First-principles data

compound; system; theory; remark; In 3d core-level binding energy shift relative to the In average in the defect-free film [eV]
InGaZnO4 (amorphous, quench rate = 3 K/ps); "In atom (neighbours O at 2.05, 2.10, 2.14, 2.25 and 2.29 Å; H at 1.97 Å; nearest metal Ga at 2.96 Å; 1.97 Å from the defect) at an O vacancy holding two H (charge 0; as two H on metals; the missing O was bonded to 3 In and 1 Zn; nearest metals Zn at 1.9 Å, In at 2.2 Å, In at 2.2 Å, In at 2.3 Å and Ga at 3.1 Å)"; HSE06 ΔSCF on r²SCAN geometries; "not checked against measurements; a learned potential made the glass"; -0.32